Simulation summary

[WC] SnPF (space group P-6m2): E_f = -0.63 eV/atom